Simulation summary

[SG4] Cu₂ZnIn₂Se₄S (space group No. 8) (remark: doubtful: it includes the strain energy of another functional's geometry): energy of mixing from Cu2ZnIn2Se5 and Cu2ZnIn2S5 in the Cm structure = 2.395 meV/atom